Calculated properties

According to HISS, oxygen vacancy with 2 incorporated fluorine atoms near the interface of amorphous Hf0.5Zr0.5O2 on amorphous SiO2 (a-Hf0.5Zr0.5O2 side of interface 1, d = 1.2 Å) (remark: one site in one model; shallow levels aren't counted; includes a wider rearrangement of the stack) has a stable charge across the gap of amorphous Hf0.5Zr0.5O2 of 0.00 e. According to LAK on r2SCAN geometries, a Ga atom (bonded to 4 O; 3.22 Å from the defect) at an O vacancy (charge 0; the missing O was bonded to 2 Ga and 1 Zn; nearest metals Ga at 1.6 Å, Zn at 1.7 Å, Ga at 2.8 Å, Zn at 3.0 Å and Ga at 3.2 Å) in amorphous GaZnO_x (Ga/Zn = 1/1) (remark: such values missed their lab check; a learned potential made the glass) has a quadrupole coupling C_Q of ⁷¹Ga of 13.7 MHz. According to rev-vdW-DF2, an ordered monolayer of the alcohol C4H10O (R-OH → RO* + ½ H2, R = butyl) on clean Ni(111) (surface density 3.85 molecules per nm², 1 in each cell) (remark: not checked against measurements) has a reaction energy per molecule (from the uncoated surface and the gas, negative if favourable) of -0.82 eV, a reaction energy per area (from the uncoated surface and the gas, negative if favourable) of -3.2 eV/nm² and a work function of the uncoated surface of 5.37 eV. According to r2SCAN+rVV10//rev-vdW-DF2, H transfer from adsorbed CH3CH2OH to the surface, leaving adsorbed CH3CHOH, on Rh(111) already bearing 1.9 MeCp ligands per square nanometer (supercell area of 1.57 nm²) (remark: not checked against measurements; the slab's lower magnetic state isn't used) has a reaction energy (each species adsorbed separately) of -0.18 eV. At the HSE06-D3(BJ)//r2SCAN+rVV10 level, the etch step (*N)2(*NH)ZrF + HF(g) + H2O(g) → (*N)2ZrF2···*NH2 + H2O(g) (HF adding across the Zr-N back bond (to *NH), with H2O as the proton's relay; Zr in place of the reacting Si atom; the site also has a dative bond to *NH) on (0001) face of beta-Si3N4 carrying 6.0 NH2 and 6.0 NH groups per square nanometer (cell area 1.50 nm²) (remark: r2SCAN+rVV10 missed its lab check on barriers; a proton is already shared or passed in the adsorbed state) shows an activation barrier (from the adsorbed state) of 0.57 eV. At the HSE06 level, Pt on Si's site with added H near the interface of SiO2 on Si0.75Ge0.25(001) strained to Si (3.4 Å into the Si0.75Ge0.25 from interface 1) (remark: one site in one model; this method missed its lab check) shows an isotropic Pt-195 hyperfine coupling of the atom with the most spin (charge state 0) of -253.9 MHz. According to r2SCAN-D4//ωB97X-D3(BJ), gaseous MoCl5(NiPr2) (name: pentachloro(diisopropylamido)molybdenum) (remark: not checked against measurements) has a vertical electron affinity of 3.31 eV. At the B3LYP-D4/C-PCM level, Ti-O bond breaking by H2O2(aq), without O-O scission, in TiO2 modeled as a Ti(OH)2F-OTi(OH)3 cluster (3 additional explicit water molecules, 1 M etchant, pathway in which the metal first binds the incoming group) (remark: this method missed its lab check; the metal has fewer neighbors than in many solids, so may react far more easily than its film; the metal may hold too few waters; ωB97M-V's barriers on metals are below measured ones; forms with a further bridge, which can be much lower, were left out) shows a Gibbs energy rise at 25 °C (between the two points that set ωB97M-V's barrier) of 27.5 kJ/mol.